Computed values

## rearranged form of α-cristobalite SiO2(101) with NH2, after replacing 3.7 NH2 per nm² by Cl, reaction NH2(surface) + 1/2 Cl2(g) → Cl(surface) + 1/2 N2(g) + H2(g), 1.63 nm² cell
r2SCAN+rVV10 results
remark: not checked against measurements; the surface is metastable, as it has a lower form
mean reaction energy between zero coverage and this coverage: -0.25 eV

## N atom transfer from adsorbed CH$_{2}$N to the Si-terminated (112) surface of tetragonal WSi$_{2}$, leaving CH$_{2}$*
r2SCAN+rVV10//rev-vdW-DF2 results
remark: not checked against measurements; the surface itself rearranges
surface reaction energy ΔE, each adsorbate in its own cell: -0.52 eV

## amorphous In-Zn oxide (In:Zn = 1:2), O atom (bonded to 2 In and 2 Zn; 3.42 Å from the defect) at interstitial H (charge -1; as a hydroxyl; nearest metals In at 2.6 Å, Zn at 2.7 Å, In at 2.8 Å, Zn at 2.8 Å and Zn at 2.9 Å)
r²SCAN results
remark: not checked against measurements; a learned potential made the glass; metals trap two of the electrons, and in HSE06 such forms are almost never as stable as charge +1; includes a lasting rearrangement of the glass; without the cell's charged background, about 0.2 eV higher per unit of positive charge; with the core hole its sign may differ
initial-state O 1s core-level shift (CLS) from the mean O binding energy in the defect-free film: 0.23 eV
initial-state O 1s core-level binding energy shift relative to the same atom in the defect-free structure: 0.00 eV

## amorphous InGaZnO4, O atom (neighbours Ga at 1.82 Å (which has 4 O), Zn at 1.89 Å (3 O), In at 2.17 Å (6 O)), defect-free, quenched sample 3, 1 eV broadening, energy scale calibrated to ZnO's measured peak
r2SCAN with a full core hole results
remark: not checked against measurements; a learned potential made the glass
O K-edge σ$_{abs}$ at peak 1 of 3: 1.13 Mb
maximum cross-section σ$_{max}$ of O K-edge absorption peak 2 of 3: 0.95 Mb
σ$_{abs}$ at the 3rd of 3 O K-edge peaks: 0.44 Mb

## dissociation of adsorbed CH$_{2}$CH$_{2}$CHC into adsorbed CHCH$_{2}$CHC and H on Ru(0001)
optB88-vdW//rev-vdW-DF2 results
remark: the same calculation in rev-vdW-DF2 missed its lab check
energy barrier for the surface reaction from the adsorbed initial state: 0.45 eV

## gas-phase dissociative ionization e⁻ + GaMe(NH3) → GaMe + NH3⁺ + 2 e⁻
r2SCAN-D4//ωB97X-D3(BJ) results
remark: not checked against measurements
E$_{th}$ (thermochemical, 0 K): 10.29 eV

## isolated Ru adatom on a pseudomorphic Cu monolayer on Rh(111)
PBEsol results
remark: the same calculation in r2SCAN+rVV10 missed its lab check on metal adatoms; the adatom is metastable, as it's lower once it enters or rearranges the surface; it's partly embedded in the top layer; functionals disagree on its spin; the added element's arrangement is assumed
E$_{ads}$ (vs. isolated atom, negative = bound): -4.855 eV

## wurtzite CoO(0001) with 5.7 bridging OH per nm² (a model of native cobalt oxide), reaction O-H* + Ru(EtCp)2 → O-Ru(EtCp)* + EtCpH (Ru(EtCp)2 = bis(ethylcyclopentadienyl)ruthenium) at a full inhibitor layer of acetylacetone (enol) (bound by Hacac + OH* → C5H7O2* + H2O; 2.8 per nm²), 1.40 nm² surface unit cell
r2SCAN+rVV10 results
remark: not checked against measurements; other bonds change too
final-state energy with products adsorbed, relative to reactants at infinite separation: 3.01 eV
reaction energy from the separated reactants to the separated products: 2.81 eV

## gas-phase dissociative electron attachment e⁻ + HfCpBr2 → HfBr2⁻ + Cp
r2SCAN-D4//ωB97X-D3(BJ) results
remark: not checked against measurements
E$_{th}$ (thermochemical, 0 K): 3.42 eV

## InGaZnO$_{4}$ (R3m) containing 1.4×10²¹ cm⁻³ of W_Ga defects (11.1% of Ga sites), crystal with separate Ga and Zn layers, neutral dopants in a periodic supercell, undoped r2SCAN lattice parameters, C$_{s}$ site symmetry, without SOC
HSE06 on r2SCAN geometries results
remark: not checked against measurements; another form is close in energy, and other methods may prefer it; one dopant per cell can't show mixed charge states
number of free electrons per dopant atom: 1

## molybdenum (Im$\bar{3}$m), H atom adsorption on the (110) surface, unreconstructed, with the step along [1-11], on the vicinal (5 4 -1) surface with terraces 11.5 Å wide, one H per 8.1 Å of step, with H at the step, bonded to 2 Mo of the terrace and 1 Mo of the step's edge
PBEsol results
remark: not checked against measurements; on a coarse k-mesh; may be a saddle
site energy referenced to the most favourable position at the step: 0.16 eV

## m-ZrO$_{2}$ (001) slab in vacuum (P21/c, 4 cation layers), each surface carrying 2 added H$_{2}$O per 27 Å²
one-shot HSE06 on r2SCAN+rVV10 orbitals and geometries results
remark: this method missed its lab check; sensitive to the arrangement of H; the k-mesh can miss a band edge
bulk-referenced ionization potential (average of the two surfaces): 7.12 eV

## nonpolar layered hexagonal Al$_{0.67}$Sc$_{0.33}$N in which the layers are held flat, magnesium substitutes for 18.8% of the cations and 6.25% of the nitrogen sites are left empty to compensate, zero stress, one Al$_{23}$Sc$_{16}$Mg$_{9}$N$_{45}$ special quasirandom structure (SQS)
LDA results
remark: the same calculation in HSE06 missed its lab check
theoretical band-gap energy (counting any defect levels): 0.76 eV

## bare (010) surface of NiSi (space group Pnma, b < a and b < c), Zn atom (in CH3Zn; bonded to C, and to 2 Si and 2 Ni of the surface) of reacted ZnMe2 (split into CH3Zn (on Ni and Si) and CH3 (on Si)), adsorbed at an areal density of 0.89/nm²
r2SCAN+rVV10 results
remark: the thin slab distorts; the surface is metastable, as it has a lower form; other products may be lower
zinc–carbon bond length: 2.05 Å
minimum Zn–Si bond distance to the substrate: 2.37 Å
length of the longest bond from zinc to surface silicon: 2.57 Å
minimum Zn–Ni bond distance to the substrate: 2.45 Å
length of the longest bond from zinc to surface nickel: 2.76 Å
vertical offset Δz from the highest non-H atom of the pre-adsorption surface: 1.1 Å

## amorphous In-Ga oxide (In:Ga = 2:1), O atom (bonded to 3 In and 1 Ga at 1.83 to 2.45 Å), defect-free, quenched sample 1
r2SCAN with semicore states results
remark: such values missed their lab check; a learned potential made the glass
C_Q(¹⁷O): 3.04 MHz

## RuHfSi (P$\bar{6}$2m), r2SCAN lattice parameters and atomic positions
r2SCAN with spin–orbit coupling results
ballistic conductance per unit area across the (0001) plane: 0.812 ×10¹⁵ S/m²
ballistic conductance per unit area across the (10$\bar{1}$0) plane: 0.212 ×10¹⁵ S/m²
ballistic conductance per unit area across the (11$\bar{2}$0) plane: 0.210 ×10¹⁵ S/m²
ballistic conductance per unit area across the (10$\bar{1}$1) plane: 0.708 ×10¹⁵ S/m²

## gaseous WCl3
ωB97M-V//PBE0-D3(BJ) results
broken-symmetry doublet–quartet energy difference, E(BS doublet) − E(quartet): 47.3 kJ mol⁻¹

## rock-salt tantalum(IV) carbide, B$_{\mathrm{i}}$ diffusion, path: the lowest for long-range travel
PBEsol results
remark: a rival form or path lies close; not checked against measurements
volume of migration, defined as +∂E$_{m}$/∂p: 2.7 Å^3
lowest slope of migration energy vs. tensile biaxial strain in the (001) plane among hop orientations: -241 meV/%
biaxial strain sensitivity of the activation energy for migration, (001) plane, tension positive, signed maximum over orientations: -23 meV/%
lowest (signed) strain coefficient of the migration energy among orientations, under uniaxial tension along [100]: -104 meV/%
maximum strain derivative of the migration barrier over orientations, uniaxial stress along [100] (tensile strain positive): 84 meV/%

## amorphous HfO$_{2}$ surface bearing 6.7 OH groups per nm², MoO2Cl2 adsorbed on a full inhibitor layer of (dimethylamino)trimethylsilane (bound by SiMe3(NMe2) + H* → SiC3H9* + C2H7N; 2.5 per nm²), less one molecule per cell,, 1.19 nm² surface unit cell
optB88-vdW//r2SCAN+rVV10 results
remark: not checked against measurements; one patch of a glass that a learned potential made
molecular adsorption energy (negative if bound): -1.47 eV

## gaseous MgCl(OSiMe3), name: chloro(trimethylsiloxo)magnesium
ωB97M-V//ωB97X-D3(BJ) results
remark: not checked against measurements
vertical IP: 9.80 eV
first adiabatic ionization energy: 8.96 eV
vertical electron affinity EA_v: 0.27 eV
EA_adiab: 0.77 eV
vertical detachment energy (VDE) of the anion: 1.66 eV

## GaN(0001), with NH2 on three in four of the top Ga atoms and NH3 on the rest, etch step *Ga + *NH2 + HF(g) → *Ga-F + NH3(g) (HF turning NH2 into NH3), 1.05 nm² cell
RPBE//r2SCAN+rVV10 results
remark: not checked against measurements; the polar slab has an unscreened field
adsorption energy of the unreacted molecule (negative = exothermic): -0.16 eV
reaction energy from the separated reactants to the separated products: -1.54 eV
best-site net reaction energy including product desorption, relative to the separated reactants: -1.54 eV
reaction energy before product desorption, relative to the separated reactants: 0.75 eV

## a-AlF$_{3}$, ligand transfer F* + Hhfac → hfac* + HF, which hands hfac to a top Al atom (originally bonded to 5 F), surface unit cell of 1.39 nm²
r2SCAN+rVV10 results
remark: one site of one small amorphous model; the product has a lower form
reaction ZPE change, ΔZPE_rxn (separated products minus separated reactants): -0.11 eV

## GeH(GeH$_{3}$)$_{2}$-GeH$_{3}$ + H$_{2}$O$_{2}$ reaction in water (Ge–Ge bond oxidation, Ge cluster model), 3 additional explicit water molecules, 1 M etchant, single-step oxidation
LC-ωPBE-D3(BJ)/SMD//B3LYP-D4 results
remark: this method missed its lab check; the change with temperature is unreliable; B3LYP-D4 and ωB97M-V disagree, so the saddle may be misplaced; ωB97M-V's barriers for Ge and SiGe are far above those from measured etch rates
log10 of the pseudo-first-order Eyring rate constant per bond in s⁻¹ at 80 °C and 1 mol/L etchant: -19.5

## the gas-phase reaction Mo(O)HF2 → MoOF + HF
ωB97M-V results
absolute value of the TS imaginary frequency: 698 1/cm
transition-state Mo-H bond length (bond being broken): 1.894 Å
transition-state Mo-F bond length (bond being broken): 2.121 Å
interatomic distance between fluorine and hydrogen in the transition state, for the bond that forms: 1.078 Å